{"compound": "copper", "space_group": "Fm3̄m", "system": "He in an interstitial position (Heᵢ), He at its preferred site, with 4 Cu in its coordination shell", "method": "DFT (r2SCAN)", "vibrational energy ħω of He in the fixed host (lowest of three modes) [meV]": 58, "vibrational energy ħω of He in the fixed host (middle of three modes) [meV]": 58, "vibrational energy ħω of He in the fixed host (highest of three modes) [meV]": 58}
{"compound": "iridium", "space_group": "Fm3̄m", "system": "He bound to a monovacancy, He at a site neighboring 12 Ir", "method": "DFT (r2SCAN)", "vibrational energy ħω of He in the fixed host (lowest of three modes) [meV]": 66, "vibrational energy ħω of He in the fixed host (middle of three modes) [meV]": 66, "vibrational energy ħω of He in the fixed host (highest of three modes) [meV]": 66}
{"compound": "W", "space_group": "Im-3m", "system": "interstitial He, most stable site, He next to 4 W", "method": "DFT (r2SCAN)", "vibrational energy ħω of He in the fixed host (lowest of three modes) [meV]": 59, "vibrational energy ħω of He in the fixed host (middle of three modes) [meV]": 59, "vibrational energy ħω of He in the fixed host (highest of three modes) [meV]": 62}
{"compound": "nickel", "space_group": "Fm3̄m", "system": "He bound to a monovacancy, ferromagnetic, He with 12 Ni neighbors", "method": "RPBE", "vibrational energy ħω of He in the fixed host (lowest of three modes) [meV]": 50, "vibrational energy ħω of He in the fixed host (middle of three modes) [meV]": 50, "vibrational energy ħω of He in the fixed host (highest of three modes) [meV]": 50}
{"compound": "rhodium", "space_group": "Fm3̄m", "system": "He in an interstitial position (Heᵢ), He at its preferred site, with 6 Rh in its coordination shell", "method": "DFT (r2SCAN)", "vibrational energy ħω of He in the fixed host (lowest of three modes) [meV]": 52, "vibrational energy ħω of He in the fixed host (middle of three modes) [meV]": 67, "vibrational energy ħω of He in the fixed host (highest of three modes) [meV]": 67}